Simulation summary

We ran r2SCAN+rVV10 on Zr-Ti-Nb-O glass (cation ratio Zr:Ti:Nb = 50:39:11) (remark: a learned potential made the glass) and found that its harmonic heat capacity (500 K) is 0.627 J/(g K) and its harmonic heat capacity (600 K) is 0.650 J/(g K).
We ran r2SCAN+rVV10 on glassy Hf0.64Sc0.28Al0.08O1.279N0.361 (remark: a learned potential made the glass) and found that its harmonic heat capacity (100 K) is 0.128 J/(g K), its harmonic heat capacity (150 K) is 0.196 J/(g K), its harmonic heat capacity (200 K) is 0.249 J/(g K), its harmonic heat capacity (250 K) is 0.290 J/(g K), its harmonic heat capacity (300 K) is 0.319 J/(g K) and its harmonic heat capacity (400 K) is 0.357 J/(g K).
When glassy cobalt-hafnium-niobium (78 at.% Co, 14 at.% Hf and 8 at.% Nb) is calculated with r2SCAN (remark: a learned potential made the glass), the harmonic heat capacity (100 K) is 0.194 J/(g K), the harmonic heat capacity (150 K) is 0.249 J/(g K), the harmonic heat capacity (200 K) is 0.275 J/(g K), the harmonic heat capacity (250 K) is 0.290 J/(g K), the harmonic heat capacity (300 K) is 0.298 J/(g K) and the harmonic heat capacity (400 K) is 0.306 J/(g K).
We ran r2SCAN+rVV10 on arsenic-tellurium-selenium glass (24 at.% As, 8 at.% Te and 68 at.% Se) (remark: a learned potential made the glass) and found that its harmonic heat capacity (500 K) is 0.299 J/(g K) and its harmonic heat capacity (600 K) is 0.301 J/(g K).
When amorphous Sb37Ge31Se32 is calculated with r2SCAN+rVV10 (remark: a learned potential made the glass), the harmonic heat capacity (100 K) is 0.198 J/(g K), the harmonic heat capacity (150 K) is 0.231 J/(g K), the harmonic heat capacity (200 K) is 0.246 J/(g K), the harmonic heat capacity (250 K) is 0.253 J/(g K), the harmonic heat capacity (300 K) is 0.258 J/(g K) and the harmonic heat capacity (400 K) is 0.262 J/(g K).
When Hf$_{18.6}$La$_{14.5}$Zr$_{4.1}$O$_{54.7}$N$_{8.2}$ glass is calculated with r2SCAN+rVV10 (remark: a learned potential made the glass), the harmonic heat capacity (500 K) is 0.340 J/(g K) and the harmonic heat capacity (600 K) is 0.349 J/(g K).
We ran r2SCAN+rVV10 on Si$_{28.5}$Ca$_{14.7}$O$_{27.3}$N$_{29.6}$ glass (remark: a learned potential made the glass) and found that its harmonic heat capacity (500 K) is 0.907 J/(g K) and its harmonic heat capacity (600 K) is 0.960 J/(g K).
We ran r2SCAN+rVV10 on amorphous Al61Si25B14 oxide (remark: a learned potential made the glass) and found that its harmonic heat capacity (100 K) is 0.247 J/(g K), its harmonic heat capacity (150 K) is 0.414 J/(g K), its harmonic heat capacity (200 K) is 0.560 J/(g K), its harmonic heat capacity (250 K) is 0.682 J/(g K), its harmonic heat capacity (300 K) is 0.782 J/(g K) and its harmonic heat capacity (400 K) is 0.929 J/(g K).